Simulation summary

Q: What does DFT-r2SCAN give for Sc₃Y₁₃ (Amm2)?
A: The average Bader volume of Y is 31.3 Å^3 and the average Bader volume of Sc is 30.5 Å^3.

Task: estimate the r2SCAN+rVV10 result for ordered LaTe₀.₇₅S₀.₂₅ (R3̄m).
Answer: first-neighbor distance r(La–S) 2.96 Å and first-neighbor distance r(La–Te) 3.18 Å

Q: What does DFT-r2SCAN give for MnHf₃N (Cmcm)?
A: The bulk modulus K is 136 GPa.

Q: What does DFT-r2SCAN give for calcite CaCO3 (R-3c)?
A: The E_hull is 0.0 meV atom⁻¹, the crystal binding energy relative to isolated atoms is 6.08 eV atom⁻¹ and the ρ_calc is 2.71 g/cc.
Experiment gives it a cohesive energy of 2849.3 kJ/mol (298 K, enthalpy of atomisation at 298.15 K) and a density of 2.71 g/cm³ (calcite, 298 K).

Task: estimate the r2SCAN shifted to the HSE06 gap result for Ti₂ScNa₃Se₆ (C2/m).
Answer: refractive index (589 nm, 9° from c) 2.56, refractive index at 589 nm nearly parallel to a* 3.32 and index of refraction along b at a wavelength of 589 nm 3.73

Task: estimate the DFT-r2SCAN result for ScRh2Ga (Fm-3m).
Answer: unscreened Drude plasma energy 3.02 eV, lowest plasmon frequency 14.34 eV, plasmonic figure of merit −ε′/ε″ at 633 nm 0.09, solar absorptance αs (opaque) 46 %, visible light transmittance of a 10 nm film 33 % and mean interband ε″ (800–2500 nm) 37

Q: What does DFT-r2SCAN give for LaRu2SnP (P4/nmm)?
A: The enthalpy of formation is -0.76 eV atom⁻¹.

Q: What does r2SCAN+rVV10 shifted to the HSE06 gap give for PbThF6 (P2/c)?
A: The index of refraction along b at a wavelength of 589 nm is 1.68, the refractive index (589 nm, 41° from c) is 1.68 and the refractive index n at 10° from [100] (λ = 589 nm) is 1.70.